First-principles data

Q: What does HSE06 at r2SCAN's lattice give for Ca on the Hf site next to H at an interstitial site in monoclinic HfO2 (charge -1, C1 symmetry)?
A: The bond length H-O (at the defect) is 0.986 Å and the distance H···O (to the nearest acceptor that the defect's H faces) is 1.758 Å.